Calculated properties

Ge3 Li2 Zn1 (space group No. 31), anion: Ge
functional: r2SCAN meta-GGA
energy of hydrolysis to GeH4: -1.51 eV per H₂O